Calculated properties

With optB88-vdW//rev-vdW-DF2, we obtain for Ir(Me-amd)(CO)2* → Ir(CH3NC(CH3)NCH2)(CO)2* + H* on Ir(111) with 23.6 B nm⁻² preadsorbed (1.61 nm² cell, Me-amd: N,N'-dimethylacetamidinate) (remark: the same calculation in rev-vdW-DF2 missed its lab check on clean surfaces' barriers; the surface itself rearranges; the layer rearranges into a higher form than its reference, and a lower one may exist; the search may have missed a lower arrangement of the layer; the barrier may be too low, as DFT didn't follow the whole path) an activation barrier from the adsorbed reactant of 0.90 eV, a reverse activation barrier from the separately adsorbed products of 3.19 eV and an energy of the transition state relative to the gas-phase reactant of -2.25 eV.
With r2SCAN+rVV10//rev-vdW-DF2, we obtain for CH3OH* → CH2OH* + H* on Ru(0001) with 0.6 p-cymene molecules per nm² preadsorbed (1.59 nm² cell, cymene: p-cymene) (remark: the same calculation in rev-vdW-DF2 missed its lab check on clean surfaces' barriers) an activation barrier from the adsorbed reactant of 0.67 eV and a reverse activation barrier from the separately adsorbed products of 0.99 eV.
With optB88-vdW//rev-vdW-DF2, we obtain for the reaction AlH2(N(CH3)2)* → AlH(N(CH3)2)* + H* on Al-terminated D023-ZrAl3(110) (remark: the same calculation in rev-vdW-DF2 missed its lab check) an activation barrier from the adsorbed reactant of 0.28 eV and an energy of the transition state relative to the gas-phase reactant of -2.19 eV.
Calculations on the bond-breaking step BH3* → BH2* + hydrogen adatom on molybdenum (321) with a preadsorbed (CH3)3CN density of 3.0 nm⁻² (1.67 nm² surface supercell) with optB88-vdW//rev-vdW-DF2 (remark: the same calculation in rev-vdW-DF2 missed its lab check on clean surfaces' barriers; the layer rearranges into a lower form than its reference; the layer has a lower arrangement that the search missed; counts from the reactant's rearranged layer; the search may have missed a lower arrangement of the layer) yield an activation barrier from the adsorbed reactant of 0.03 eV and a reverse activation barrier from the separately adsorbed products of 0.74 eV.
With rev-vdW-DF2, we obtain for the reaction H2O* → OH* + H* on Rh(211) precovered with 1.7 (EtCp) per nm² (1.78 nm² cell) (remark: this method missed its lab check on clean surfaces' barriers) an activation barrier from the adsorbed reactant of 0.71 eV and a reverse activation barrier from the separately adsorbed products of 1.18 eV.
With r2SCAN+rVV10//rev-vdW-DF2, we obtain for the reaction Cu(Me-amd)* → Cu* + Me-amd* on Al-terminated θ-CuAl2(001) (Me-amd: N,N'-dimethylacetamidinate) (remark: the same calculation in rev-vdW-DF2 missed its lab check; the saddle has no imaginary mode on a rigid slab) an activation barrier from the adsorbed reactant of 0.35 eV and an energy of the transition state relative to the gas-phase reactant of -4.48 eV.
With optB88-vdW//rev-vdW-DF2, we obtain for the reaction Hf(N(CH3)2)3(NH3)(Cp)* → Hf(N(CH3)2)2(NH3)(Cp)* + N(CH3)2* on Hf/N-terminated HfN(100) (remark: the same calculation in rev-vdW-DF2 missed its lab check) an activation barrier from the adsorbed reactant of 0.71 eV.
Calculations on the reaction AlH(CH3)2* → Al(CH3)2* + H* on Al/Ru-terminated RuAl(110) with r2SCAN+rVV10//rev-vdW-DF2 (remark: the same calculation in rev-vdW-DF2 missed its lab check; it probably has a faster way to split; the slab's lower magnetic state isn't used) yield an activation barrier from the adsorbed reactant of 0.41 eV and an energy of the transition state relative to the gas-phase reactant of -2.79 eV.